| Crystal | Symmetry | Functional | Median optical transition energy [eV] |
|---|---|---|---|
| CdHfF6 | P4/mmm | HLE17 | 12.16 |